Simulation summary

Within transition-state theory on PBEsol, a single Rh adatom at an A step (with a square microfacet), with Ag in every second site of its edge, of Rh(111) (remark: the same calculation in r2SCAN+rVV10 missed its lab check on barriers; the adatom is metastable, as it's lower once it enters or rearranges the surface; the added element's arrangement is assumed; the prefactor is assumed, and may be tenfold off) is found to have a rate per path of descending the step by exchange (25 °C) of 730000 s⁻¹, a rate per path of descending the step by exchange (100 °C) of 1.5e+07 s⁻¹, a rate per path of descending the step by exchange (250 °C) of 4.7e+08 s⁻¹ and a rate per path of descending the step by exchange (400 °C) of 3.2e+09 s⁻¹.